DFT results

| Crystal | System | Functional | Remark | Length of the H atom's shortest bond, to Al (charge state -1) [Å] | Intrinsic atomic orbital (IAO) charge of the H atom (charge state -1) [e] |
|---|---|---|---|---|---|
| interstitial hydrogen close to the interface of amorphous Al₂O₃ with the (001) face of In₂O₃ in the bixbyite structure | 4.9 Å into the amorphous Al2O3 from interface 2, bonded to 1 O at charge +1, bonded to 2 Al at charge -1 | DFT-HSE06 | one site in one model; its depth differs with its charge | 1.749 | -0.26 |